First-principles data

tetragonal AgAl2Co (#123), (110) face, 4.0 Å thick film; PBEsol; work function 4.59 eV
trigonal AuCu2 (#164), (11-20) face, 6.8 Å thick film; PBE; work function 4.75 eV
CoPd (P-6m2), (11-20) surface, 8.0 Å film; r2SCAN; work function 4.54 eV
monoclinic HfN6Ti5 (#12), (100) face, 9.0 Å thick film; PBEsol; work function 3.24 eV
InGaNSb (Cm), sheet, 2 layers; PBEsol (remark: doubtful); work function 4.57 eV
orthorhombic AlAs2Ga2Sb (#44), (010) face, 6.3 Å thick film; PBE; work function 4.78 eV
trigonal Te (P3121), (0001) surface, 8.0 Å film; LDA (remark: doubtful); work function 5.15 eV [measured: Te (P3121): work function 4.7 eV (contact potential)]
S3SeSnV, sheet; PBEsol; work function 5.62 eV